Computed values

TaO (space group P4/nmm), +2.4% uniaxial strain along [001], other dimensions held by DFT-HSE06 -> density of states within about 0.2 eV of the Fermi level 0.542 states/eV per atom, mean Fermi velocity 4.374 10⁵ m/s
TaWN (space group P31m, no. 157) by MACE-MPA-0 (machine-learned potential) -> volume 13 Å³/atom
Sr2GeSe3 (space group P-3m1, no. 164) by DFT-r2SCAN -> volume 28 Å³/atom
Fr2ZnTe2 (space group Ibam) by r2SCAN+SOC -> volume 45 Å³/atom
Fr2AuScBr2Cl4 (space group I4/mmm) by DFT-r2SCAN -> electron effective mass 0.52 m_e
HfW3S6Te2 (space group P3m1, no. 156) by rVV10 -> volume 21 Å³/atom
Al4TeSeS2 (space group R3m, no. 160), pressure: 4 GPa by GW (G0W0 from r2SCAN) -> computed band gap 1.2 eV
LuZrZnCd (space group I4/mmm, no. 139) by WC -> density of states within about 0.2 eV of the Fermi level 0.950 states/eV per atom
BaSrN2Cl (space group P-1, no. 2) by DFT-HSE06 -> volume 22 Å³/atom
GaAl3PAs3 (space group P3m1, no. 156) by DFT-r2SCAN -> volume 22 Å³/atom
AgCuAl (space group P-3m1), on the lattice of PtCuAl by DFT-PBEsol -> resistivity times mean free path, ρλ (along c) 10.81 10⁻¹⁶ Ω m²
Sr2SnO4 (space group Cmce, no. 64) by DFT-PBEsol -> formation energy -2.5 eV/atom
Ge3Si (space group C2/m) by mTASK -> computed smallest direct gap 1.402 eV
YNbO4 (space group F-43m, no. 216) by DFT-HSE06 -> Poisson's ratio (Hill average) 0.431, longitudinal speed of sound in a polycrystal 6.206 km/s, transverse speed of sound in a polycrystal 2.167 km/s, elastic Debye temperature 231.6 K
MnHgS2 (space group Pmc21, no. 26) by DFT-r2SCAN (remark: not the ground state) -> largest spin moment on one atom 4.393 μB
MgYPdAg (space group F-43m, no. 216) by DFT-PBEsol -> bulk modulus 86 GPa